Computed values

atomic Cl adsorbed on Al/Co-terminated CoAl(110) precovered with 6.6 CH3 per nm², 0.91 nm² cell by rev-vdW-DF2 => shortest bond from adsorbate Cl to surface Co 2.31 Å, shortest bond from adsorbate Cl to surface Al 2.42 Å